First-principles data

A free-standing 4.99 nm thick (110) film of CoAl (Pm-3m) (25 atomic layers) was studied in DFT (PBEsol) (remark: not checked against measurements), where its excess energy with respect to bulk at 0 K equals 0.067 eV atom⁻¹ and its surface excess energy based on nominal area at 0 K equals 2.40 J/m². the aqueous cleavage of the Si-N bond of SiF3-NHSiH3 (a cluster model of silicon nitride) by water (3 further explicit waters, in pure water, associative path) was studied in ωB97M-V/SMD//B3LYP-D4 (remark: this method missed its lab check; no saddle was found, so a constrained structure stands in for it), where its TS4 Gibbs energy ΔG referenced to the separate reactants at 25 °C (Si–N bond rupture) equals -4.7 kJ/mol. Within r2SCAN+rVV10, a two-dimensional NbOCl2 monolayer with the NbOI2-type lattice (at +2% strain along the halogen-bridged axis with the other axis held, in a form with the cell's two metals shifted opposite ways, on the polar form's lattice) (remark: not checked against measurements) is found to have an energy relative to the polar phase of 7.16 meV per 8-atom cell. An O atom (bonded to 1 H at 0.97 Å and 2 Al at 1.87 to 1.88 Å; bonded to the added H; 2.7 Å into the amorphous Al2O3 from the interface) at an O vacancy with added 2 H (charge +4; 1.6 Å into the amorphous Al2O3 from the interface) in a stack of a-Al2O3 on a-InGaZn4O7 was studied in HSE06 ΔSCF (remark: atoms' shifts narrowly missed their lab check; one small model of the interface; includes a wider rearrangement of the stack; atoms move off their sites; the passivant doesn't stay bonded at the defect), where its XPS binding-energy shift of O 1s from the same atom's defect-free value equals 2.98 eV. Within HSE06 hybrid DFT, the Y-Mg-Cu compound YMgCu4 (F-43m) (remark: not checked against measurements) is found to have an areal ballistic conductance for transport normal to the (001) plane of 0.535 ×10¹⁵ S/m², an areal ballistic conductance for transport normal to the (110) plane of 0.592 ×10¹⁵ S/m², an areal ballistic conductance for transport normal to the (111) plane of 0.600 ×10¹⁵ S/m² and a direction-averaged specific Sharvin conductance of 0.578 ×10¹⁵ S/m². Within r2SCAN meta-GGA, a Zn atom (bonded to 4 O; 3.13 Å from the defect) at an O vacancy (charge +2; the missing O was bonded to 2 Ga and 2 Zn; nearest metals Zn at 1.6 Å, Zn at 2.1 Å, Ga at 2.4 Å, Ga at 2.9 Å and Zn at 3.1 Å) in a-Ga-Zn-O (cation ratio Ga:Zn = 1:2) (remark: not checked against measurements; a learned potential made the glass; includes a lasting rearrangement of the glass; without the cell's charged background, about 0.2 eV higher per unit of positive charge; with the core hole its sign may differ) is found to have a Zn 1s BE shift (initial state only) vs. mean Zn BE of the defect-free film of 0.23 eV and an initial-state zinc 1s core-electron binding energy minus that of the same atom without the defect of -0.05 eV. Within HISS + transition-state theory with a kT/h prefactor, a near-interface N dangling bond back-bonded to three Ga for SiO2 on polar GaN faces (0.8 Å into the GaN from interface 2, the N face, (000-1), of GaN against SiO2, total charge 0, reaction: N• + H2 → N-H + H) (remark: one path at one site in one model; not checked against measurements) is found to have a base-10 logarithm of the reverse rate constant (s⁻¹) including zero-point energy at 125 °C of 2.6 and a base-10 logarithm of the reverse rate constant (s⁻¹) including zero-point energy at 400 °C of 7.0. Within PBE0-D3(BJ), the gas-phase reaction GaHBr2 → GaBr2 + H is found to have a Ga-H bond length to the leaving ligand in the reactant of 1.534 Å, an overall Wiberg-Mayer bond order between the leaving ligand and the rest of the complex of 0.89, a relaxed force constant (1/compliance constant) of the scissile bond of 247 N/m, a q_Bader(LG), reactant (LG = leaving group) of -0.30 e and an electronic dissociation energy to unrelaxed fragments of 316 kJ/mol. Ag_Ta in B-tantalum pentoxide was studied in G₀W₀@r2SCAN + r2SCAN relaxation energies (remark: less sure for a partly filled d or f shell; the host's gap is unsure; not converged with the cell's size; not checked against measurements), where its acceptor ionization energy (-1/0) equals 1.12 eV and its (-4/-3) thermodynamic transition level above the valence band edge equals 3.15 eV. Within ωB97M-V//ωB97X-D3(BJ), the gas-phase dissociation SiF2(NHMe)⁻ → SiF(NHMe) + F⁻ (remark: not checked against measurements) is found to have an energy of dissociation at 0 K of 2.81 eV. Within r2SCAN+rVV10, tricarbonyl(trimethylenemethane)ruthenium adsorbed on a full inhibitor layer of ethanethiol (bound by EtSH → C2H5S* + ½ H2; 6.3 per nm²) on bare Ru(0001) (1.57 nm² cell) (remark: not checked against measurements) is found to have an E_ads of the molecule (negative = bound) of -0.43 eV. Within binary-encounter-Bethe (BEB) theory on Hartree-Fock orbitals with an ωB97M-V threshold, gaseous SiH3O (name: siloxy radical) is found to have a peak electron-impact total ionization cross section (TICS) of 5.14 Å². SiHCl3* on TiSi2(131) (C54 phase, Si/Ti termination, cell with a < b < c) was studied in rev-vdW-DF2 (remark: this method missed its lab check on binding energies), where its harmonic Gibbs free energy of adsorption at 10 Pa and 200 °C equals 0.26 eV, its harmonic Gibbs free energy of adsorption at 10 Pa and 300 °C equals 0.50 eV and its harmonic Gibbs free energy of adsorption at 10 Pa and 400 °C equals 0.74 eV. Within RPBE, substitutional Ni solute on the Co site at the core of a basal-slip ⟨a⟩ edge dislocation in Co (cobalt) (P6_3/mmc) (b = 1/3⟨11-20⟩, line direction ⟨1-100⟩, slip plane (0001), one defect per 8.7 Å of dislocation line) is found to have a distance between Ni and its closest neighboring atom at the core of 2.43 Å, a q_Löwdin(Ni) at the dislocation core of 0.23 e, a Hirshfeld magnetic moment of Ni at the dislocation core of 0.69 μB, a core-centre distance of the minimum-energy site of 5.5 Å and a ΔV/V (Voronoi) of its most favorable site in the clean core of -3.1 %. Within r2SCAN-D4//ωB97X-D3(BJ), the gas-phase dissociative ionization e⁻ + Mo(iPrCp)2H2 → Mo(iPrCp)2H + H⁺ + 2 e⁻ (remark: not checked against measurements) is found to have a thermochemical threshold at 0 K of 16.39 eV. Mo_Hf in monoclinic hafnium oxide (charge state +2) was studied in r2SCAN meta-GGA (remark: such values missed their lab check), where its O 1s XPS binding energy shift from the pristine host (initial-state approximation, one atom 1.8 Å away from the defect center) equals 2.00 eV, its O 1s XPS binding energy shift from the pristine host (initial-state approximation, one atom 1.9 Å away from the defect center) equals 1.62 eV, its O 1s BE shift vs. the defect-free crystal in the initial-state approximation (single atom 2.0 Å from the defect centre, 3rd highest in value of 3 environments at this distance) equals 1.07 eV, its initial-state ΔEB(O 1s) w.r.t. perfect crystal (one atom at r = 2.0 Å from defect center, 2nd highest value of 3 site types at this r) equals 1.19 eV, its O 1s binding energy shift from the defect-free crystal in the initial-state approximation, for one atom 2.0 Å from the defect centre (highest value of 3 site types at this distance) equals 1.30 eV and its O 1s XPS binding energy shift from the pristine host (initial-state approximation, one atom 2.2 Å away from the defect center) equals 0.82 eV. the gas-phase dissociation GaMe2(NC4H8) → GaMe(NC4H8) + CH3 (ligand: pyrrolidino) was studied in B2GP-PLYP-D3(BJ)//ωB97X-D3(BJ) (remark: not checked against measurements), where its bond dissociation energy D_0 equals 3.23 eV. Interstitial Li in β-Si3N4 (P63/m) (charge +1) was studied in HSE06 (partly with r2SCAN force constants) + T-matrix (remark: not checked against measurements; the defect's scattering is probably a little low; a weak resonance can come from the cell's size; this method makes the pure crystal's conductivity far too high; rough, as an atom is too loosely held to be harmonic), where its resonant frequency of phonon–defect scattering equals 3.0 THz. Ti substituting for Sc at the Σ5 (310)[001] symmetric tilt grain boundary in L12 Al3Sc (segregant areal density 1.89 nm^-2) was studied in PBEsol + Landauer transport (remark: the same calculation in r2SCAN missed its lab check on pure metals' clean boundaries; may not be converged), where its ΔγGB (specific resistance change from the clean GB) equals -0.050 fΩ m², its area-normalized resistance equals 1.71 fΩ m², its mean electron reflection probability equals 49.8 % and its Landauer G/A equals 0.2914 ×10¹⁵ S/m². Within r2SCAN meta-GGA, near-interface V_O, a-Al2O3 on bixbyite In2O3(001) (0.1 Å into the bixbyite In2O3 from interface 2, total charge 0, reaction: the O vacancy + H2 → 2 H on its cations) (remark: one path at one site in one model; may include a change elsewhere in the stack; not checked against measurements) is found to have an energy of the reaction-path starting point relative to the neutral site and H2 at infinite separation of 0.93 eV and an EFS relative to neutral site + H2(g) of 0.19 eV. The reaction HfCl4 → HfCl3* + Cl* at a full inhibitor layer of 1,2,4-triazole (bound by triazole → C2H2N3* + ½ H2; 5.4 per nm²), less one molecule per cell, on clean Cu(111) surface (1.48 nm² supercell, gas pressure 10 Pa) was studied in transition-state theory on rev-vdW-DF2//r2SCAN+rVV10 (remark: not checked against measurements; the inhibitors move aside, over an unknown barrier; the product can fall back, so it assumes a further step that takes 1 s; with estimated vibrations), where its log10 of the net rate per site in s⁻¹ at 150 °C, ignoring competing reactions equals -0.3, its log10 of the net rate per site in s⁻¹ at 250 °C, ignoring competing reactions equals -0.2 and its log10 of the net rate per site in s⁻¹ at 350 °C, ignoring competing reactions equals -1.4. Within HSE06 hybrid DFT, interstitial O near the interface of amorphous Al2O3 on amorphous InGa3Zn2O8 (2.9 Å into the amorphous Al2O3 from interface 2, bonded to 4 Al at charge +2, bonded to 3 Al at charge -2) (remark: one site in one model; the glass itself may hold the carrier; this method missed its lab check) is found to have a (0/-2) charge transition level above the VBM of amorphous InGa3Zn2O8 of 1.98 eV, an EC − Et (0/-2, a-InGa3Zn2O8) of 0.89 eV, a (0/-2) charge transition level above the VBM of amorphous Al2O3 of 1.65 eV and an EC − Et (0/-2, a-Al2O3) of 3.79 eV. Within scalar-relativistic PBE0, an isolated pair of neutral Ni and Bi atoms (lowest electronic state found, classical scattering by the repulsive part of the potential, by centre-of-mass energy) (remark: not checked against measurements) is found to have a σMT(E = 100 eV) of 4.71 Å², a σMT(E = 300 eV) of 3.06 Å², a σMT(E = 1000 eV) of 1.72 Å² and a σMT(E = 3000 eV) of 0.952 Å². Within binary-encounter-Bethe (BEB) theory on Hartree-Fock orbitals with an ωB97M-V threshold, gaseous W(CO)(NO) (name: carbonyl(nitrosyl)tungsten) (remark: not checked against measurements; Hartree-Fock's electronic state may differ from DFT's) is found to have a Maxwell-averaged electron ionisation rate coefficient ⟨σv⟩ at Te = 2 eV of 5.9e-16 m³/s, a Maxwell-averaged electron ionisation rate coefficient ⟨σv⟩ at Te = 3 eV of 3.5e-15 m³/s, a Maxwell-averaged electron ionisation rate coefficient ⟨σv⟩ at Te = 5 eV of 1.8e-14 m³/s and a Maxwell-averaged electron ionisation rate coefficient ⟨σv⟩ at Te = 10 eV of 8e-14 m³/s.